Calculated properties

Formula; Case; Functional; Remark; Result
fluorine–arsenic neutral-atom pair in isolation; lowest electronic state found, relative to the separate atoms; scalar-relativistic MP2; not checked against measurements; "interaction energy (0.5 Å apart) 599.9 eV; interaction energy (0.6 Å apart) 343.7 eV; interaction energy (0.7 Å apart) 207.7 eV; interaction energy (0.8 Å apart) 122.1 eV; interaction energy (0.9 Å apart) 69.16 eV; interaction energy (1 Å apart) 37.53 eV"
selenium–krypton neutral-atom pair in isolation; lowest electronic state found, relative to the separate atoms; scalar-relativistic r2SCAN; not checked against measurements; interaction energy (3.5 Å apart) -0.005 eV
fluorine–iridium neutral-atom pair in isolation; lowest electronic state found, relative to the separate atoms; scalar-relativistic Hartree-Fock; "not checked against measurements; lacks spin-orbit coupling, which matters here"; "interaction energy (0.8 Å apart) 177.2 eV; interaction energy (0.9 Å apart) 106.2 eV; interaction energy (1 Å apart) 64.13 eV; interaction energy (1.1 Å apart) 37.84 eV; interaction energy (1.2 Å apart) 21.37 eV; interaction energy (1.3 Å apart) 11.28 eV"
an isolated pair of neutral Sr and Hg atoms; lowest electronic state found, relative to the separate atoms; scalar-relativistic PBE0; not checked against measurements; "interaction energy (0.8 Å apart) 684.2 eV; interaction energy (0.9 Å apart) 420.4 eV; interaction energy (1 Å apart) 263.8 eV; interaction energy (1.1 Å apart) 169.8 eV; interaction energy (1.2 Å apart) 111.9 eV; interaction energy (1.3 Å apart) 75.13 eV"